Simulation summary

- Ta2SbAsO10 [P-4]: r²SCAN+D3(BJ)-ATM largest normal-mode wavenumber at the simulation cell's Brillouin-zone center 947.9 cm^-1, TaAsO5–TaSbO5 mixing energy (P4/n endmembers as reference) 19.47 meV atom⁻¹
- Sc2 Se3 [Fddd]: r2SCAN largest normal-mode wavenumber at the simulation cell's Brillouin-zone center 298.5 cm^-1
- Au1 Br3 Cs2 Rb2 [Cmmm]: r²SCAN+D4 largest normal-mode wavenumber at the simulation cell's Brillouin-zone center 92.99 cm^-1, Cs4AuBr3–Rb4AuBr3 mixing energy (Cmmm endmembers as reference) 9.579 meV atom⁻¹
- L10 MnPd, -0.75% uniaxial strain along [110]: PET-OMat-S (machine-learned potential) largest normal-mode wavenumber at the simulation cell's Brillouin-zone center 200.1 cm^-1, strain-induced change in total energy 0.093 meV atom⁻¹, uniaxial stress σ (positive in tension) -0.054 GPa
- As2 Ga1 In5 P2 Sb2 [C2]: r2SCAN largest normal-mode wavenumber at the simulation cell's Brillouin-zone center 313.3 cm^-1, In5GaP4Sb2–In5GaAs4Sb2 mixing energy (C222 endmembers as reference) 0.339 meV atom⁻¹
- In2 La1 Pd1 [Fm-3m]: PET-OMAD-S (machine-learned potential) largest normal-mode wavenumber at the simulation cell's Brillouin-zone center 157.6 cm^-1
- O8 Se3 Te1 [Ama2]: rVV10 largest normal-mode wavenumber at the simulation cell's Brillouin-zone center 834.3 cm^-1
- Ba3 C8 Sr1 [C2]: r2SCAN largest normal-mode wavenumber at the simulation cell's Brillouin-zone center 1903 cm^-1, BaC2–SrC2 mixing energy (C2/c endmembers as reference) 4.054 meV atom⁻¹
- Ge4 Si3 Sn1 [Pm]: r2SCAN largest normal-mode wavenumber at the simulation cell's Brillouin-zone center 460.4 cm^-1, SnGe–SiGe mixing energy (Pmna endmembers as reference) 32.26 meV atom⁻¹
- Ba2Sr2Ti2Te3Se5 [P1]: HSE06 largest normal-mode wavenumber at the simulation cell's Brillouin-zone center 374.7 cm^-1
- Al6SbAs5 [Cm]: r2SCAN largest normal-mode wavenumber at the simulation cell's Brillouin-zone center 398.6 cm^-1
- Br1 Cl5 Cs2 Li4 [I-42m]: HSE06 largest normal-mode wavenumber at the simulation cell's Brillouin-zone center 386.8 cm^-1, CsLi2Br3–CsLi2Cl3 mixing energy (P-4m2 endmembers as reference) 7.620 meV atom⁻¹
- LuScS2O6ClF [Pm]: r2SCAN largest normal-mode wavenumber at the simulation cell's Brillouin-zone center 1053 cm^-1
- F3 Nb1 Rb1 [Pm-3m]: PET-OMat-S (machine-learned potential) largest normal-mode wavenumber at the simulation cell's Brillouin-zone center 499.6 cm^-1
- Cu2GaBO4 [I-4]: SevenNet-0 (machine-learned potential) largest normal-mode wavenumber at the simulation cell's Brillouin-zone center 787.1 cm^-1
- Au2 Hg1 Pt1 [Cmm2]: PET-OMat-S (machine-learned potential) largest normal-mode wavenumber at the simulation cell's Brillouin-zone center 142.3 cm^-1